DFT results

compound	case	theory	remark	preferred charge state for a Fermi level at the valence band top of amorphous InGa3Zn2O8 [e]	stable charge state at the CBM of amorphous InGa3Zn2O8 [e]
interstitial O near the interface of amorphous Al2O3 on amorphous InGa3Zn2O8	2.2 Å into the amorphous InGa3Zn2O8 from interface 1, bonded to 1 Al + 1 In + 1 Zn at charge +2, bonded to 2 Al + 1 Ga + 1 Zn at charge -2	HISS	one site in one model; shallow levels aren't counted; includes a wider rearrangement of the stack; the defect moves or rebonds away from this site; its depth differs with its charge	2	-2